Computed values

Task: estimate the DFT-r2SCAN result for rhombohedral AgHoO$_{2}$ [R-3m].
Answer: volume 16.2 Å³/atom

Task: estimate the DFT-r2SCAN result for orthorhombic TiTl$_{2}$O$_{3}$ [Pnma].
Answer: theoretical least direct gap 2.38 eV

Task: estimate the DD-r²SCANH with spin-orbit coupling result for tetragonal Cu$_{2}$SiO$_{3}$ [P-42m].
Answer: excess of the least direct gap over the band gap by DD-r2SCANH 0.00 eV

Q: What does r²SCAN+rVV10 give for rhombohedral Mg$_{3}$Sr$_{2}$Se$_{5}$ [R-3m]?
A: The formation energy is -1.78 eV/atom.